formula & case & theory & remark & rising-edge energy at 0.25 Mb in the O K-edge absorption spectrum [eV] & O K-edge absorption centroid position in the 528–548 eV window [eV] & energy of the 1st of 3 peaks in the oxygen K-edge X-ray absorption spectrum [eV] & energy of the 2nd of 3 peaks in the O K-edge XANES [eV] & energy position of peak 3 of 3 in the O K-edge absorption spectrum [eV] \\
\hline
amorphous InGaZnO$_4$ cooled from the melt at 3 K/ps & O atom (neighbours Ga at 1.81 Å (which has 4 O), In at 2.15 Å (5 O), In at 2.17 Å (7 O)), defect-free, melt-quenched sample 6, broadened by 1 eV, energy scale aligned to the experimental peak of ZnO & LAK with a full core hole on r²SCAN geometries & such values missed their lab check; a learned potential made the glass & 531.54 & 538.47 & 534.3 & 538.8 & 545.4 \\